Calculated properties

PET-OMAD-S (machine-learned potential) run on cubic Cs2NbI6 (Fm-3m) finished: volume = 40.1 Å³ per atom
WC run on trigonal In2AgAu3Sn3 (P3m1) (remark: doubtful) finished: density of states within about 0.2 eV of the Fermi level = 0.305 states/eV per atom
vdW-DF run on CrInO4 (P-3m1), on the lattice of MoInO4 (remark: doubtful) finished: mean electron mass = 3.14 electron masses
evGW@r2SCAN run on rhombohedral CaS2C2O6F6 (R-3), -1.2% biaxial strain in the (0001) plane finished: computed band gap = 11.26 eV
AM05 run on Nb2Co3Al3 (P4mm), +0.75% uniaxial strain along [110] finished: density of states within about 0.2 eV of the Fermi level = 0.719 states/eV per atom
GGA-PBEsol run on RbTl2TaSe4 (I-42m) finished: energy of formation = -0.70 eV per atom
GGA-PBEsol run on CrC (Fm-3m), -3% biaxial strain in the (001) plane finished: density = 6.788 g/cm³, mean distance to the nearest neighbour = 1.956 Å, shortest distance from C to its first shell of neighbours = 1.956 Å, longest distance from C to its first shell of neighbours = 2.047 Å, strain normal to the (001) plane = 1.504 %
LDA (VWN) run on ZrCu3S4 (P-43m) finished: density of states within about 0.2 eV of the Fermi level = 1.026 states/eV per atom